Computed values

1. orthorhombic ZnPb₂S₃ (Immm): AM05 (remark: doubtful: the gap is so narrow that the bands may be crossed or inverted) calculated smallest direct gap 1.124 eV